First-principles data

When the reaction Si-O + H2O → Si-OH + H-O of one molecule with one Si-O bond in amorphous TiSi2O6 (at one 1.61 Å bond picked as typical, with the attacked Si bonded to 4 O, and the leaving O to 1 Si and 1 Ti at an angle of 139° to the bond) is calculated with rev-vdW-DF2 on r2SCAN+rVV10 geometries (remark: barely checked against measurements; a learned potential made the glass; other bonds change too; probably about 0.2 eV too low, to judge by coupled cluster on molecules; the search is unsure in glasses with a metal; the attacked bond doesn't fully break; a higher saddle may lie on the way; counted from a lower form of the glass), the transition-state energy (relative to the free gas and the empty glass) is 0.80 eV.
We ran r2SCAN+rVV10 on HCl-exposed hydroxylated m-ZrO₂(1̄11) (starting surface 4.5 bridging OH/nm², HCl uptake 3.0 per nm²) (in-plane supercell area: 1.33 nm2) (remark: a rebuilt layer, which a real surface needn't reach) and found that its number of broken back bonds in the cell is 4.
When the reaction H(g) → H(surface) on initially bare GaAs(110), after adsorbing 13.3 H per nm² (1.35 nm² cell) is calculated with HSE06//r2SCAN+rVV10 (remark: r2SCAN+rVV10 missed its lab check on metals; a rebuilt layer, which a real surface needn't reach), the mean reaction energy (from zero up to this coverage) is -2.25 eV.
We ran HSE06 on r2SCAN geometries on an O atom (bonded to 2 Ga and 1 Zn; 2.83 Å from the defect) at interstitial H (charge +1; as a hydroxyl; nearest metals Zn at 2.5 Å, In at 2.5 Å, Ga at 2.7 Å, In at 2.7 Å and In at 2.9 Å) in amorphous indium gallium zinc oxide with an atomic ratio of In:Ga:Zn = 2:1:1 (remark: such values missed their lab check; a learned potential made the glass; includes a lasting rearrangement of the glass) and found that its quadrupole coupling C_Q of ¹⁷O is -5.38 MHz.
We ran TASK on r2SCAN+rVV10 geometries on P-3m1 HfS₂ doped with 6.2×10^20 cm^-3 As on S sites (2.08% substitution) (bulk layered host at its undoped r2SCAN+rVV10 lattice constants, regularly spaced neutral dopants, without spin-orbit effects) (remark: not checked against measurements; the valence band edge is ill-defined) and found that its theoretical mean energy of the majority-spin impurity band in the gap (above the valence band edge) is 0.07 eV, its theoretical bottom of the majority-spin impurity band in the gap (above the valence band edge) is -0.03 eV, its theoretical top of the majority-spin impurity band in the gap (above the valence band edge) is 0.18 eV, its filling of the majority-spin impurity band in the gap is 100 %, its share on As of the majority-spin impurity band in the gap is 21 % and its share on As's neighbors of the majority-spin impurity band in the gap is 10 %.
We ran DD-PBE0 on HSE06 geometries on a substitutional Zn impurity at the Sn site (ZnSn) in rutile tin dioxide (P4₂/mnm) (+1 charge state, S = 3/2, symmetry close to Cs) (remark: a lower, rearranged state exists) and found that its net spin on all the O atoms is 3.05 electrons, its net spin on all the Sn atoms is -0.04 electrons and its net spin on all the Zn atoms is 0.00 electrons.
When a Sb–C defect pair (Sb_Si–Cᵢ) in silicon (overall spin moment 1 μB when the defect charge is 0, 0 μB when it is -1) is calculated with HISS (remark: such values missed their lab check), the emission width at 0 K (hole capture at charge -1) is 0.12 eV.
When a La–Nb defect pair (LaHf–NbHf) in monoclinic hafnium oxide (charge +2, spin 1, about C1 symmetry, nucleus: La with 7 O at 2.31 to 2.43 Å, part of the defect, 4.3 Å from the atom with the most spin) is calculated with DD-PBE0 on HSE06 geometries, the net spin on the atom (in its Voronoi cell) is 0.026 electrons.
When gaseous RuI(CO)4 (name: tetracarbonyliodoruthenium) is calculated with binary-encounter-Bethe (BEB) theory on G0W0 levels//ωB97X-D3(BJ) (remark: not checked against measurements), the electron-impact ionization rate coefficient (Maxwellian electrons, kT = 2 eV) is 1.1e-15 m³/s, the electron-impact ionization rate coefficient (Maxwellian electrons, kT = 3 eV) is 6.9e-15 m³/s, the electron-impact ionization rate coefficient (Maxwellian electrons, kT = 5 eV) is 3.6e-14 m³/s and the electron-impact ionization rate coefficient (Maxwellian electrons, kT = 10 eV) is 1.7e-13 m³/s.
When an O atom (neighbours Ga at 1.84 Å (which has 4 O), Ga at 1.91 Å (4 O), Zn at 2.00 Å (4 O); 3.77 Å from the defect) at an O vacancy holding one H (charge 0; as H on metal; the missing O was bonded to 1 In, 1 Ga and 1 Zn; nearest metals Ga at 1.3 Å, Zn at 2.2 Å, In at 2.3 Å, In at 3.1 Å and Ga at 3.5 Å) in a-InGaZnO₄ model prepared by cooling at 270 K/ps is calculated with LAK on r2SCAN geometries (remark: not checked against measurements; a learned potential made the glass; it may ionize in a larger cell; this form is never the stable one in HSE06), the isotropic ¹⁷O hyperfine coupling is -46.5 MHz, the principal ¹⁷O hyperfine value (smallest in size) is -40.3 MHz, the principal ¹⁷O hyperfine value (middle in size) is -40.6 MHz and the principal ¹⁷O hyperfine value (largest in size) is -58.8 MHz.
We ran HSE06-D3(BJ)//r2SCAN+rVV10 on the ligand transfer F* + Al(CH3)3 → CH3* + AlF(CH3)2, which hands CH3 to a top Hf atom (originally bonded to 6 F; already with 2 CH3 in place of as many F) on (100) HfF₄ surface (in-plane supercell area: 1.52 nm2) (remark: not checked against measurements) and found that its adsorption energy before reaction (negative if bound) is -1.30 eV and its reaction energy (from the separated reactants to the separated products, in the surface's lowest form found) is 0.94 eV.
We ran r2SCAN+rVV10//rev-vdW-DF2 on SiH₂I₂/TaSi₂(101̄2) (Si termination, N(CH₃)₂ precoverage 3.9 nm⁻²) (periodic surface cell of 1.53 square nanometres) (remark: the same calculation in rev-vdW-DF2 missed its lab check on clean surfaces; an adsorbed state may be short-lived; it may split as it lands) and found that its adsorption energy (negative if bound) is -0.43 eV.